Computed values

compound & symmetry & system & functional & result & expt. \\
\hline
cubic Ni4N & - & - & GGA-PBEsol & unit cell dimension a 3.677 angstrom; calculated density 8.308 g/cm³; mean nearest-neighbour (NN) spacing 1.991 angstrom; smallest first-neighbour distance of nickel 1.839 angstrom; maximum first-shell Ni–neighbour separation r_max 2.600 angstrom & a = 3.72 Å (cubic, Fe4N type) \\
monoclinic hafnium zirconium carbide Hf7ZrC8 & C2/m & under 10 GPa pressure & GGA-PBE & unit cell dimension a 10.29 angstrom; unit-cell parameter b 4.604 angstrom; length of lattice vector c 9.209 angstrom; calculated density 12.22 g/cm³; mean nearest-neighbour (NN) spacing 2.299 angstrom; smallest first-neighbour distance of zirconium 2.302 angstrom & - \\
cubic BaSrZrTiO6 & F-43m & - & GGA-PBEsol & unit cell dimension a 8.098 angstrom; calculated density 5.754 g/cm³; mean nearest-neighbour (NN) spacing 2.157 angstrom & - \\
MnFePtNi & Pmmm & - & GGA-PBE & unit cell dimension a 3.650 angstrom; unit-cell parameter b 3.783 angstrom; length of lattice vector c 3.797 angstrom; calculated density 11.55 g/cm³; mean nearest-neighbour (NN) spacing 2.628 angstrom & - \\